DFT results

V_O in a-In-Ga-Zn-O (In:Ga:Zn = 1:3:6) (32 sampled electron trap sites, EF at the CBM) was studied in DD-PBE0 (remark: a learned potential made the glass; not checked against measurements), where its share of sites whose stable charge is 0 equals 97 % and its share of sites whose stable charge is +2 equals 3 %.

amorphous InGaZnO4 with an O vacancy, quenched at a rate of 270 K/ps (32 sampled electron trap sites, EF at the CBM) was studied in DD-PBE0 (remark: a learned potential made the glass; not checked against measurements), where its share of sites whose stable charge is 0 equals 75 % and its share of sites whose stable charge is +2 equals 25 %.